compound, symmetry, system, functional, lattice thermal conductivity along c at 300 K by the Boltzmann equation in r2SCAN+U [W/(m K)]
BaCu6O4, "I4122, #98", temperature: 300, r2SCAN+U, 1.48
BaCu2GeO4, "I41/acd, #142", temperature: 300, r2SCAN+U, 2.04
Cu2MoO4, "P2/c, #13", temperature: 300, r2SCAN+U, 2.39